Calculated properties

Compound & System & Theory & Remark & Result \\
\hline
dissociation of adsorbed CH$_3$OH into adsorbed CH$_3$O and H on Ru(0001) at an EtCp precoverage of 1.3 nm⁻² & surface cell area 1.59 nm² & rev-vdW-DF2 & - & O-H distance in the transition state (breaking bond) 1.41 Å; magnitude of the transition state's imaginary frequency (rigid slab) 1115 cm-1; net Bader charge on the adsorbate in the transition state -0.39 e; zero-point correction to the forward barrier -0.23 eV \\
CH$_3$OH* → CH$_3$O* + H* on Cp-precovered Mo(110) (2.3 Cp/nm²) & surface cell area 1.75 nm² & rev-vdW-DF2 & the barrier may be too high, as the path starts above the reactants' lowest state & O-H distance in the transition state (breaking bond) 1.17 Å; magnitude of the transition state's imaginary frequency (rigid slab) 996 cm-1; net Bader charge on the adsorbate in the transition state -0.34 e; zero-point correction to the forward barrier -0.18 eV \\
H abstraction from H$_2$O$_2$* by Me-amd* yielding OOH* and HMe-amd* on the (111) surface of rhodium & HMe-amd: N,N'-dimethylacetamidine, Me-amd: N,N'-dimethylacetamidinate & rev-vdW-DF2 & further bonds break past the saddle & O-H distance in the transition state (breaking bond) 1.21 Å; N-H distance in the transition state (forming bond) 1.30 Å; magnitude of the transition state's imaginary frequency (rigid slab) 803 cm-1; net Bader charge on the adsorbate in the transition state -0.31 e; zero-point correction to the forward barrier -0.09 eV \\
the reaction hfac* + CH3CH2OH* → Hhfac* + CH3CH2O* on Ir(111) & Hhfac: hexafluoroacetylacetone (enol), hfac: hexafluoroacetylacetonate & rev-vdW-DF2 & - & O-H distance in the transition state (breaking bond) 1.53 Å; O-H distance in the transition state (forming bond) 1.07 Å; magnitude of the transition state's imaginary frequency (rigid slab) 145 cm-1; net Bader charge on the adsorbate in the transition state -1.06 e; zero-point correction to the forward barrier -0.06 eV \\
reaction OH* → H* + O* on Mo/Si-terminated tetragonal MoSi2(110) & - & rev-vdW-DF2 & - & O-H distance in the transition state (breaking bond) 1.36 Å; magnitude of the transition state's imaginary frequency (rigid slab) 1402 cm-1; net Bader charge on the adsorbate in the transition state -1.26 e; zero-point correction to the forward barrier -0.18 eV \\
the reaction Hdmap* → dmap* + H* on Cu(111) & Hdmap: 1-dimethylamino-2-propanol, dmap: 1-dimethylamino-2-propoxide & rev-vdW-DF2 & - & O-H distance in the transition state (breaking bond) 1.48 Å; magnitude of the transition state's imaginary frequency (rigid slab) 1055 cm-1; net Bader charge on the adsorbate in the transition state -0.40 e; zero-point correction to the forward barrier -0.20 eV \\